DFT results

quartz (SiO2) in P3221, No. 154, Mg_{Si}–Al_{Si} center, lowest formation energy configuration for each q by DD-r²SCAN (remark: the pair may not be bound; depends on the cell's size; its two charges lie on unlike sites or axes; not checked against measurements) => ∂(ε(-1/-2) − E_VBM)/∂P -30 meV/GPa, d(EC − ET)/dp, -1/-2 level 159 meV/GPa